Li6Hf2O7 (space group C2/c, No. 15), +1.5% biaxial strain in the (001) plane by PBE => calculated direct band gap 4.409 eV
FeCo2MnNi4 (space group P-4m2, No. 115) by PBE => DOS within ~0.2 eV of EF 0.889 states/eV per atom, spin polarization around the Fermi energy -21.60 %, largest local spin magnetic moment μ_spin 3.266 Bohr magnetons
HfSnS4 (space group Cmmm, No. 65), +2% biaxial strain in the (001) plane, other dimensions held by LDA => calculated band-gap energy 0.00 eV
ZrHfGeN (space group R3m, No. 160) by PET-MAD-S 1.6 (machine-learned potential) => bulk modulus B0 167 GPa